Computed values

CsK2Fe8Te8 in #71 by r²SCAN → gain of a non-collinear order over the lowest collinear one 0.0 meV per magnetic atom, gain of a non-collinear order with the crystal held 0.0 meV per magnetic atom, gain of a non-coplanar order over the lowest flat or collinear one 0.0 meV per magnetic atom, gain of the lowest order found, collinear or not, over the try's own 0.0 meV per magnetic atom, net moment per magnetic atom with spins free to turn 0.00 μB, magnetisation with spins free to turn 0.00 T